Calculated properties

When a C atom (bonded to 2 H, N and C; C-N 1.51 Å, C-C 1.52 Å) of intact adsorbed Hf(NEt2)4 on amorphous SiO₂ with 4.1 F atoms/nm² (surface coverage 0.69 nm⁻²) is calculated with r²SCAN ΔSCF on r²SCAN+rVV10 geometries (remark: its lab check passed, but had no case like this; one small patch, and a learned potential made the glass; the surface is metastable, as it has a lower form), the C 1s BE (vs. E_vac of the adsorbate-free surface, one-point calibration to experiment) is 291.74 eV.